Calculated properties

When ordered Mg₀.₂Cd₀.₈S (space group I4̄) is calculated with DFT (r2SCAN), the hole effective mass (harmonic mean over directions) is 0.445 m_e. When C₃Ta₄V₂ (space group P3m1) is calculated with DFT (r2SCAN), the theoretical density is 12.36 g/cm^3, the mean distance to the closest neighbouring atom is 2.125 Å, the cell length a is 3.049 Å, the lattice parameter c is 14.38 Å and the V-site bond length averaged over the 3 nearest neighbours is 2.064 Å.